First-principles data

## BiAs5S2Te7 in Cm, no. 8
r2SCAN+D3(BJ) results
ΔEf: -0.03 eV per atom

## titanium manganese oxide TiMnO4 in P2_1/c, no. 14
DFT (PBEsol) results
ΔEf: -2.44 eV per atom

## TaNb2SiGe in Pmc2_1, no. 26
BEEF-vdW results
remark: doubtful: it includes the strain energy of another functional's geometry
ΔEf: -0.51 eV per atom

## GaIn4P2As3 in R3m, no. 160
vdW-DF2 results
remark: doubtful: it includes the strain energy of another functional's geometry
ΔEf: -0.16 eV per atom

## lutetium silver silicide LuAgSi in P-62m, no. 189
SCAN results
remark: doubtful: it includes the strain energy of another functional's geometry
ΔEf: -0.59 eV per atom

## ordered Ru2Si0.5Ge0.5 in Pmn2_1, no. 31
r2SCAN+rVV10 results
ΔEf: -0.25 eV per atom

## titanium indium tin carbide Ti4InSnC2 in P-6m2, no. 187
PET-OMAD-S (machine-learned potential) results
ΔEf: -0.79 eV per atom

## yttrium manganese nickel germanide YMnNiGe2 in I-4m2, no. 119
DFT (PBEsol) results
ΔEf: -0.60 eV per atom

## SnC2N2Se2 in P-1, no. 2
MACE-MPA-0 (machine-learned potential) results
remark: doubtful: it includes the strain energy of another functional's geometry
ΔEf: 0.19 eV per atom

## SnSiO3 in P2/c, no. 13
DFT (r2SCAN) results
ΔEf: -2.34 eV per atom

## Bi2Ge2O7 in C2/m
DFT (r2SCAN) results
ΔEf: -1.62 eV per atom

## scandium lithium hafnium selenide ScLiHfSe4 in Imma, no. 74
SCAN+rVV10 results
remark: doubtful: it includes the strain energy of another functional's geometry
ΔEf: -1.66 eV per atom

## LaMnTiSi2 in I-4m2
DFT (PBEsol) results
ΔEf: -0.63 eV per atom

## intermetallic W8Pt in I4/mmm, no. 139
optB86b-vdW results
remark: doubtful: it includes the strain energy of another functional's geometry
ΔEf: 0.10 eV per atom

## barium calcium oxide Ba2CaO3 in P-3m1, no. 164
SevenNet-0+D3(BJ) (machine-learned potential) results
ΔEf: -2.74 eV per atom

## SrCu2SiS4 in I-42m, no. 121
MACE-MPA-0 (machine-learned potential) results
remark: doubtful: it relaxed to a cell whose proportions differ from the given one's by over 8%
ΔEf: -0.88 eV per atom

## intermetallic TiAl5TaFe2 in Cm, no. 8
PET-OMat-S (machine-learned potential) results
ΔEf: -0.22 eV per atom

## LaNd2SnO in P4/mmm
SevenNet-0 (machine-learned potential) results
ΔEf: -1.57 eV per atom

## lanthanum indium tin germanide La6In2SnGe in F222, no. 22
DFT (PBEsol) results
ΔEf: -0.57 eV per atom

## intermetallic FeCoPt4 in P2_1/m, no. 11
DFT (PBEsol) results
ΔEf: -0.10 eV per atom

## intermetallic Ba2Zn7Tl in P-4m2, no. 115
PET-OMat-S (machine-learned potential) results
ΔEf: -0.18 eV per atom

## intermetallic Ni6CoAl in P4/mmm, no. 123
DFT (PBEsol) results
ΔEf: -0.20 eV per atom

## lead zinc sulfide Pb3ZnS4 in R-3m, no. 166
DFT (PBEsol) results
ΔEf: -0.51 eV per atom

## LaScOSe2 in P4/nmm, no. 129
DFT (PBEsol) results
ΔEf: -2.40 eV per atom